Calculated properties

| Crystal | Case | Method | Remark | Transition-state energy relative to that on the clean surface, both referenced to the gas phase [eV] |
|---|---|---|---|---|
| the reaction Ru(C2H5)Cp(CO)2* + H* → Ru(C2H5)(CO)2* + CpH* on Ru(10-15) precovered with 11.8 H per nm² | 1.69 nm² cell | r2SCAN+rVV10//rev-vdW-DF2 | the same calculation in rev-vdW-DF2 missed its lab check on clean surfaces' barriers; only an estimate, as no saddle converged; it binds differently on the clean surface; the clean surface's cell may differ in width; the clean surface's value is doubtful | 2.77 |